{"compound": "YAgO2", "space_group": "P63/mmc", "method": "r2SCAN meta-GGA", "compression modulus [GPa]": 116}
{"compound": "hexagonal Hf4AuZnC2", "space_group": "No. 187", "method": "r2SCAN meta-GGA", "modulus of elasticity in shear [GPa]": 78.3, "Young's modulus (Y) [GPa]": 200, "Poisson's ratio σ": 0.28, "density [g/cc]": 12.7, "bulk modulus (K) [GPa]": 148, "universal elastic anisotropy index": 0.26}